Simulation summary

MnFePd3Co3 [P2/m] | PBEsol | cell parameter a 5.227 angstrom | b 3.675 angstrom | lattice parameter c 5.250 angstrom | mass per unit volume 9.993 g/cm³ | mean nearest-neighbour distance 2.563 angstrom | lattice parameter β (conventional cell) 91.24 °
orthorhombic ZrTi₃Si₈ [Amm2], +1.5% uniaxial deformation along [100] | r²SCAN | cell parameter a 7.284 angstrom | b 3.559 angstrom | lattice parameter c 13.85 angstrom | mass per unit volume 4.251 g/cm³ | mean nearest-neighbour distance 2.515 angstrom | shortest center-to-vertex distance in the Si coordination polyhedron 2.366 angstrom
W2GeSi3 [Amm2], -1.5% biaxial strain in the (100) plane | PBEsol | cell parameter a 4.588 angstrom | b 4.498 angstrom | lattice parameter c 7.786 angstrom | mass per unit volume 10.84 g/cm³ | mean nearest-neighbour distance 2.576 angstrom | shortest center-to-vertex distance in the W coordination polyhedron 2.573 angstrom
orthorhombic Hf₄TiC₅ [Immm], (100) in-plane biaxial strain of -0.8% | r²SCAN | cell parameter a 3.253 angstrom | b 4.548 angstrom | lattice parameter c 16.06 angstrom | mass per unit volume 11.49 g/cm³ | mean nearest-neighbour distance 2.263 angstrom | shortest center-to-vertex distance in the Hf coordination polyhedron 2.267 angstrom
monoclinic HfPtS₄ [P2/m], -1.5% uniaxial deformation along [001] | PBE+D3(BJ) | cell parameter a 5.660 angstrom | b 3.598 angstrom | lattice parameter c 5.774 angstrom | mass per unit volume 7.095 g/cm³ | mean nearest-neighbour distance 2.440 angstrom | shortest center-to-vertex distance in the Pt coordination polyhedron 2.416 angstrom
monoclinic HgNCl [P2₁/c], pressure: 4 GPa | r²SCAN | cell parameter a 5.975 angstrom | b 7.529 angstrom | lattice parameter c 6.825 angstrom | mass per unit volume 6.265 g/cm³ | mean nearest-neighbour distance 2.022 angstrom
Ti4ZnSiC2 [P-6m2] | PBE | cell parameter a 3.057 angstrom | lattice parameter c 13.28 angstrom | mass per unit volume 4.774 g/cm³ | mean nearest-neighbour distance 2.279 angstrom
LiYCo2F8 [I422] | PBE+U | cell parameter a 5.248 angstrom | lattice parameter c 10.43 angstrom
Pb2SeSO6 [Pm], -2% biaxial strain in the (010) plane | PBEsol | cell parameter a 4.411 angstrom | b 5.486 angstrom | lattice parameter c 6.311 angstrom | mass per unit volume 7.045 g/cm³ | mean nearest-neighbour distance 1.811 angstrom | shortest center-to-vertex distance in the Pb coordination polyhedron 2.534 angstrom
Fe2IrPd5 [I4/mmm], at 8 GPa | PBE | cell parameter a 5.378 angstrom | lattice parameter c 7.728 angstrom | mass per unit volume 12.42 g/cm³ | mean nearest-neighbour distance 2.689 angstrom | mean Pd-site bond distance (CN = 12) 2.704 angstrom
TaMoN2 [Imm2], +1.2% uniaxial strain along [010] | PBEsol | cell parameter a 2.889 angstrom | b 11.61 angstrom | lattice parameter c 4.905 angstrom | mass per unit volume 12.31 g/cm³ | mean nearest-neighbour distance 2.188 angstrom | shortest center-to-vertex distance in the Ta coordination polyhedron 2.184 angstrom
anatase hafnium dioxide | PBEsol | cell parameter a 3.973 angstrom | lattice parameter c 10.46 angstrom | mass per unit volume 8.467 g/cm³ | mean nearest-neighbour distance 2.048 angstrom | shortest center-to-vertex distance in the Hf coordination polyhedron 2.048 angstrom | distance from Hf to its farthest first-shell neighbor 2.117 angstrom [expt.: HfO2 (tetragonal, P42/nmc): density 10.01 g/cm³ (theoretical density)]